Computed values

Task: estimate the RPBE result for migration of F interstitials along the (101) twin boundary in TiSi₂ with the C54 structure (cell setting with a < b < c) (remark: not checked against measurements; some host atoms leave their sites in the lowest form).
Answer: minimum migration barrier over directions, relative to the bulk value 0.43 eV and migration barrier in the easiest direction minus the bulk's, plus the segregation energy 0.14 eV